Calculated properties

PBEsol run on RuNiGe₂ [P2₁, monoclinic], (1 0 0) slab, 9.4 Å film finished: mean distance to the closest neighbouring atom = 2.411 angstrom, distance between the top and bottom atomic planes of the slab = 7.981 angstrom, smallest interatomic separation = 2.362 angstrom
PBEsol run on PtNi₂ [P2/m, monoclinic], (0 0 1) slab, 6.3 Å film finished: mean distance to the closest neighbouring atom = 2.495 angstrom, distance between the top and bottom atomic planes of the slab = 4.091 angstrom, smallest interatomic separation = 2.476 angstrom
rev-vdW-DF2 run on PtSSe [C2/m, monoclinic], isolated sheet, 3 layers finished: mean distance to the closest neighbouring atom = 2.443 angstrom, thickness d from the bottommost to the topmost atom = 12.80 angstrom, avg. interlayer spacing = 5.084 angstrom
PBEsol run on Ti₂MoAl [Fm3̄m, cubic], (1 1 0) slab, 11.1 Å film finished: mean distance to the closest neighbouring atom = 2.662 angstrom, distance between the top and bottom atomic planes of the slab = 8.872 angstrom, smallest interatomic separation = 2.554 angstrom
PBEsol run on TiTaRu₂ [Fm3̄m, cubic], (1 1 0) slab, 8.8 Å film finished: mean distance to the closest neighbouring atom = 2.598 angstrom, distance between the top and bottom atomic planes of the slab = 6.730 angstrom, smallest interatomic separation = 2.500 angstrom
PBEsol run on MgCd₂ZnS₄ [Cm, monoclinic], (0 1 0) slab, 4.0 Å film finished: mean distance to the closest neighbouring atom = 2.331 angstrom, distance between the top and bottom atomic planes of the slab = 2.892 angstrom, smallest interatomic separation = 2.242 angstrom
r2SCAN run on PaSO [F4̄3m, cubic], (1 1 0) slab, 4.2 Å film finished: mean distance to the closest neighbouring atom = 2.256 angstrom, distance between the top and bottom atomic planes of the slab = 3.349 angstrom, smallest interatomic separation = 2.040 angstrom
PBEsol run on Cs₂O₆BrCl [Cm, monoclinic], (0 1 0) slab, 12.8 Å film finished: mean distance to the closest neighbouring atom = 1.896 angstrom, distance between the top and bottom atomic planes of the slab = 11.86 angstrom, smallest interatomic separation = 1.492 angstrom
rev-vdW-DF2 run on BP [P63/mmc], sheet, 5 layers finished: mean distance to the closest neighbouring atom = 1.853 angstrom, thickness d from the bottommost to the topmost atom = 14.31 angstrom, avg. interlayer spacing = 3.577 angstrom
LDA run on Pb₃SSeTe [P3m1, trigonal], (112̄0) slab, 8.6 Å film finished: mean distance to the closest neighbouring atom = 2.794 angstrom, distance between the top and bottom atomic planes of the slab = 6.764 angstrom, smallest interatomic separation = 2.705 angstrom
PBE run on Sc₂AlN₃ [P3̄m1, trigonal], (101̄0) slab, 5.4 Å film finished: mean distance to the closest neighbouring atom = 1.946 angstrom, distance between the top and bottom atomic planes of the slab = 4.757 angstrom, smallest interatomic separation = 1.826 angstrom
PBEsol run on Y2ScAlO6, (11-20) film, about 8 Å thick, with Se for the outermost O finished: mean distance to the closest neighbouring atom = 2.046 angstrom, thickness d from the bottommost to the topmost atom = 8.833 angstrom, distance from a substituent to the closest unsubstituted atom of the slab = 2.400 angstrom